Calculated properties

crystal & symmetry & case & method & minimum C-Ta distance [angstrom] & d(C–nearest ideal Ta site) [angstrom] \\
\hline
tetragonal Ta$_4$N$_3$ & I4/mmm, No. 139 & carbon in an interstitial position, most favorable position, C 6-fold coordinated by Ta & r2SCAN meta-GGA & 2.10 & 1.98 \\